Calculated properties

Within PBEsol+DMFT, scandium on the zirconium site (site 1 of 3) in Co3Zr2Hf [P-3m1, #164] (1 out of 12) is found to have a largest lasting magnetic moment of any d shell in the paramagnetic regime of 0.585 μ_B and a largest instantaneous d-shell moment m_inst of 1.525 μ_B.
Within PBEsol+DMFT, a neutral selenium vacancy defect (next to 2 Co and 2 Ti) in Co2TiSe3 [P2_1/m, #11] (simulation box of 24 atoms) is found to have a largest lasting magnetic moment of any d shell in the paramagnetic regime of 1.159 μ_B and a largest instantaneous d-shell moment m_inst of 1.700 μ_B.
Mn3Si [R-3m] was studied in PBEsol+DMFT, where its largest lasting magnetic moment of any d shell in the paramagnetic regime equals 2.063 μ_B and its largest instantaneous d-shell moment m_inst equals 2.707 μ_B.
A neutral Pt-on-Sb antisite in Hf2FePtSb2 [I-42d] (24-atom cell) was studied in PBEsol+DMFT, where its largest lasting magnetic moment of any d shell in the paramagnetic regime equals 1.441 μ_B and its largest instantaneous d-shell moment m_inst equals 2.122 μ_B.
A neutral titanium-on-iron antisite in Al2Pt2FeMnTi2 [P-4m2, #115] (simulation box of 32 atoms) was studied in PBEsol+DMFT, where its largest lasting magnetic moment of any d shell in the paramagnetic regime equals 1.604 μ_B and its largest instantaneous d-shell moment m_inst equals 2.153 μ_B.
Within PBEsol+DMFT, Pt5Cr [Cm, #8] is found to have a largest lasting magnetic moment of any d shell in the paramagnetic regime of 3.032 μ_B and a largest instantaneous d-shell moment m_inst of 3.392 μ_B.
Al2Mo3C(001) [P4_132, #213] (3.4 Å thick film) was studied in PBEsol+DMFT, where its largest lasting magnetic moment of any d shell in the paramagnetic regime equals 0.304 μ_B, its largest instantaneous d-shell moment m_inst equals 1.801 μ_B and its ratio of the quasiparticle effective mass to the band mass equals 1.181.
A neutral aluminum-on-cobalt antisite in Al4Ni2CoRu [P4/mmm, #123] (simulation box of 32 atoms) was studied in PBEsol+DMFT, where its largest lasting magnetic moment of any d shell in the paramagnetic regime equals 0.301 μ_B and its largest instantaneous d-shell moment m_inst equals 1.343 μ_B.
FeLiO3 [R-3, #148] was studied in PBEsol+DMFT, where its largest lasting magnetic moment of any d shell in the paramagnetic regime equals 2.808 μ_B and its largest instantaneous d-shell moment m_inst equals 3.079 μ_B.
ordered Hf2.5Zr0.5Co2(110) [P4/mmm, #123] (4.4 Å thick film) was studied in PBEsol+DMFT, where its largest lasting magnetic moment of any d shell in the paramagnetic regime equals 0.118 μ_B, its largest instantaneous d-shell moment m_inst equals 1.442 μ_B and its ratio of the quasiparticle effective mass to the band mass equals 1.127.
VHfTa8B12 [C2/m, #12] was studied in PBEsol+DMFT, where its largest lasting magnetic moment of any d shell in the paramagnetic regime equals 0.213 μ_B, its largest instantaneous d-shell moment m_inst equals 1.798 μ_B and its ratio of the quasiparticle effective mass to the band mass equals 1.069.
Palladium on the iron site (next to 8 Fe) in Fe3Si [Fm-3m, #225] (4.17% Pd substitution) was studied in PBEsol+DMFT, where its largest lasting magnetic moment of any d shell in the paramagnetic regime equals 2.295 μ_B and its largest instantaneous d-shell moment m_inst equals 2.578 μ_B.